Simulation summary

## P impurity at the Σ5 (210)[001] symmetric tilt grain boundary in face-centered cubic Cu, substituting for Cu 1.7 Å from the boundary plane, one solute atom per 0.86 nm²
r²SCAN results
remark: this method missed its lab check
E_seg relative to a substitutional site in bulk Cu (negative if bound): -0.16 eV